Computed values

yttrium osmium silicide YOs2Si2 (I4/mmm) by DFT (r2SCAN) -> volume-normalised absorption cross-section of a small spherical particle in water over 400–700 nm 18 μm²/μm³, volume-normalised absorption cross-section of a small spherical particle in water over 700–1350 nm 8.8 μm²/μm³
La10Sn4N3 (I4/mmm) by DFT (r2SCAN) -> volume-normalised absorption cross-section of a small spherical particle in water over 400–700 nm 18 μm²/μm³, volume-normalised absorption cross-section of a small spherical particle in water over 700–1350 nm 8.0 μm²/μm³